Computed values

formula	symmetry	functional	lowest optical phonon at the zone centre (negative if imaginary) [cm⁻¹]
RhAu3Cu4	I4/mmm	HISS	79.76
Zn₄MgO₅	Immm	PBEsol	118.7